{"compound": "Mn4Ni7Cu2Ge3", "space_group": "R3m", "method": "r²SCAN", "formation energy per atom [eV per atom]": -0.21}
{"compound": "zirconium(III) iodide", "space_group": "#59", "method": "r²SCAN+D4", "formation energy per atom [eV per atom]": -1.13, "measured": "ZrI3 (phase not stated): formation enthalpy -1.0299 eV/atom (298 K)"}
{"compound": "hafnium tungstate", "space_group": "#5", "method": "r²SCANh", "formation energy per atom [eV per atom]": -2.57}
{"compound": "Al3CuNi2Sc3", "space_group": "#189", "method": "r²SCAN", "formation energy per atom [eV per atom]": -0.58}
{"compound": "AuBe2", "space_group": "I4/mmm", "method": "r²SCAN", "formation energy per atom [eV per atom]": 0.02}
{"compound": "iron monosulfide", "space_group": "#58", "method": "r²SCAN", "formation energy per atom [eV per atom]": -0.51, "measured": "FeS (phase not stated): formation enthalpy -22.8 kcal/mol (298 K)"}
{"compound": "ThFe8Al4", "space_group": "I4/mmm", "method": "r²SCAN", "formation energy per atom [eV per atom]": -0.21}
{"compound": "Co4F15", "space_group": "#1", "method": "r²SCAN+U", "formation energy per atom [eV per atom]": -1.74}